DFT results

formula, case, method, remark, preferred charge state for a Fermi level at the valence band top of amorphous In2O3 [e], "equilibrium defect charge in the n-type limit, EF = EC of amorphous In2O3 [e]"
vacant O site with 2 neighboring Hf exchanged for 2 Al near the boundary between an amorphous HfO2 film and the underlying amorphous In2O3, "0.0 Å deep in a-HfO2, measured from interface 1", HSE, one site in one model; shallow levels aren't counted; the defect moves or rebonds away from this site; a nearby site is lower; a lower state of another sort isn't counted, 2, 0.00